DFT results

1. Si₀.₅Ge₀.₅(100) with each Si–Ge dimer capped by OH at Si and H at Ge, alternating sides along the row, etch step (*Ge)2(*GeH)Si(OH) + HF(g) → (*Ge)2SiF(OH) + *GeH2 (HF breaking the Si-Ge dimer bond), Si center, neighbors before reaction O (1.66 Å), Ge (2.39 Å), Ge (2.39 Å) and Ge (2.46 Å), scission of the 2.46 Å bond, 1.22 nm² cell: r2SCAN+rVV10 (remark: one random arrangement of the alloy) length of the new Si-F bond in the product 1.61 Å, length of the new Ge-H bond in the product 1.53 Å